DFT results

DFT (r2SCAN) gives AgAu4In6Sr2Y4Zn (Imm2, orthorhombic) an E_f of -0.71 eV atom⁻¹. rSCAN gives Cs3H2F (Cmmm) a me* of 0.51 m_e.